First-principles data

Crystal; Space group; Case; Functional; Remark; Result
amorphous Al2O3 with 7.2 OH per nm², carrying the product of O-H* + MoOCl4 → O-MoOCl3* + HCl; -; H2 adsorbed, 1.11 nm² cell, gas at 10 Pa; transition-state theory on ωB97M-V//r2SCAN+rVV10; "not checked against measurements; one patch of a glass that a learned potential made; the slab has a lower form"; log10 θ_mol,eq (fractional, non-reactive) at 250 °C -8.0
ZnS; F-43m; (111)-oriented surface, step-cut slab, t = 18.7 Å, 2D cell parameters 7.63 Å, 7.63 Å and 60°, on one side, S at 0.74 Å inward of the atom nearest the vacuum; r2SCAN; may depend on the slab's thickness; "QTAIM atomic charge -0.89 e; nearest S–Zn separation 2.265 angstrom"
CrB-type SrGe; Cmcm; r2SCAN structure, axes c < a < b; LAK; -; "ρλ along the a axis at constant λ 49.9 ×10⁻¹⁶ Ω m²; resistivity–mean free path product for transport along b, constant-λ approximation 111 ×10⁻¹⁶ Ω m²; c-axis ρ₀λ figure of merit in the constant-mean-free-path approximation 30.4 ×10⁻¹⁶ Ω m²; ρ·λ (constant-MFP model, with ρ taken as 3/Tr σ) 48.4 ×10⁻¹⁶ Ω m²"
O-site vacancy in 3:1 In:Ga amorphous oxide (cation atomic ratio); -; site average; HSE06 + transition-state theory with r2SCAN prefactors; "a learned potential made the glass; not checked against measurements"; "log10 k_hop(100 °C) in s⁻¹, minimum-E_m vacancy jump, vacancy charge +2 6.2; log10 k_hop(250 °C) in s⁻¹, minimum-E_m vacancy jump, vacancy charge +2 8.1; log10 k_hop(400 °C) in s⁻¹, minimum-E_m vacancy jump, vacancy charge +2 9.2"